Calculated properties

* Y5Ru2O12 in C2/m: AM05 largest spin moment on one atom 1.627 μB
* Li2IrSi3 in #194: r2SCAN+SOC (remark: doubtful: it includes the strain energy of another functional's geometry) formation energy -0.5 eV per atom
* Ba2Bi in I4/mmm, Pb substituting for Bi, 1 in 10: r2SCAN+SOC (remark: doubtful: the average over energy may be far from the value at the Fermi level itself, and can even change the other way) density of states within about 0.4 eV of the Fermi level 0.470 states/eV per atom
* ScPd5As in #123, substitutional aluminum on the arsenic site (Al_As), substituted fraction x = 1/4: optB88-vdW density of states within about 0.4 eV of the Fermi level 0.217 states/eV per atom
* Ge2MnSe4 in R-3m: HISS largest spin moment on one atom 4.324 μB
* HfZrIr2W2 in #44: DFT-LDA (remark: doubtful: the cell and its end members may not have kept one structure) energy of mixing from HfZrW4 and HfZrIr4 in the F-43m structure -68.17 meV/atom
* V5Cr3, (110) thin film, about 8 Å thick, with titanium in place of the outermost chromium: HSE (remark: doubtful) density of states within about 0.2 eV of the Fermi level 0.804 states/eV per atom
* Be2SeTe in #115, neutral interstitial oxygen atom (O_i), supercell size: 32 atoms, reference: pure elements: LAK (remark: doubtful: it includes the strain energy of another functional's geometry) formation energy -0.9 eV
* V5Pd in #12: GGA-PBEsol bulk modulus 208 GPa
* Ta2W2C3Si in #12, (010) surface plane, 6.1 Å thin film: r²SCAN density of states within about 0.2 eV of the Fermi level 0.428 states/eV per atom
* CaBiO3 in #14, (010) surface plane, 12.0 Å thin film: TM electron affinity 3.3 eV
* TiWCu, (100) thin film, film thickness ~8 Å, plane indexed on the ordered lattice, Pt replacing the outermost Cu atoms: HSE12s density of states within about 0.2 eV of the Fermi level 0.515 states/eV per atom
* LuNiPb in #189: r²SCAN lattice constant a 7.378 Å, lattice constant c 3.781 Å, density 12.32 g/cm³, mean distance to the nearest neighbour 2.801 Å, mean distance from Ni to its 9 nearest neighbours 2.850 Å
* ZrGe in #63, (010) surface plane, 5.0 Å thin film: r²SCAN theoretical band gap 0.0 eV; vs lab value: bulk ZrGe (Pnma): band gap = 0 eV (metallic, no gap)
* W2SeTe3 in Cm, sheet, 2 layers: HSE theoretical band gap 1.3 eV
* Hg2Zn4S5Se in #156, neutral vacancy on the mercury sublattice (V_Hg) (site 2 of 2), 36-site supercell: r2SCAN+D3(BJ)-ATM (remark: doubtful: the moment doesn't fit the electron count, so bands are partly filled on this k-mesh) theoretical widest gap near the Fermi level 1.029 eV, theoretical gap between filled and empty levels 0.000 eV